Calculated properties

[PBEsol + spin-orbit coupling + Landauer transport] junction with 7 monolayers of bcc Ta(110) between two fcc Ir(111) electrodes, layers named in order from the bottom, domain matching 6:5:6 in surface cells, strain within 0.9%, close-packed rows offset in azimuth by 19° then 19° relative to the preceding layer, one lead twinned relative to the other (remark: the same calculation in r2SCAN missed its lab check on sharp joins of pure metals; an idealized interface): specific resistance = 1.51 fΩ m², mean electron reflection probability = 73.1 %, Landauer conductance per area = 0.4853 ×10¹⁵ S/m²
[ωB97M-V//ωB97X-D3(BJ)] the gas-phase dissociative electron attachment e⁻ + GeMe3(NH2) → GeMe3⁻ + NH2 (remark: not checked against measurements): thermochemical threshold energy at 0 K = 2.57 eV
[r2SCAN with semicore states] In2O3 in the amorphous state, O atom (bonded to 4 In at 2.10 to 2.23 Å) (the higher in coupling of 2 such), pristine, quenched model 2 (remark: such values missed their lab check; a learned potential made the glass): quadrupole coupling C_Q of ¹⁷O = 2.30 MHz
[transition-state theory on r2SCAN+rVV10] pristine W(110), reaction MoCl5 → MoCl5* (between the inhibitors) at a full inhibitor layer of ethanol (bound by EtOH → C2H5O* + ½ H2; 6.7 per nm²), 1.48 nm² slab cell, gas phase at 10 Pa (remark: not checked against measurements; each molecule is taken to wait as the bound ion; from a constrained structure, not a true saddle; the adsorbed precursor is ionized, so this holds only at about one per cell; the inhibitors move aside, over an unknown barrier; the top may be a constrained point on the way into the layer; with estimated vibrations): log10 of the prefactor of the reaction from the adsorbed state in s⁻¹ (400 °C) = 12.2, log10 of the rate constant of the reaction from the adsorbed state in s⁻¹ (400 °C) = -1.4